Computed values

formula; space group; case; method; ⁶⁹Ga quadrupole coupling constant [MHz]; spin-up minus spin-down electron count in the atom's Voronoi cell [electrons]
wurtzite GaN; P63mc; Mn on Ga's site next to Zn on Ga's site, charge +1, spin 1, about Cs symmetry, nucleus: Ga with 4 N at 1.92 to 2.02 Å, 3.19 Å from the atom with the most spin, mean of 2 alike; DD-PBE0 on HSE06 geometries; 26.7; 0.009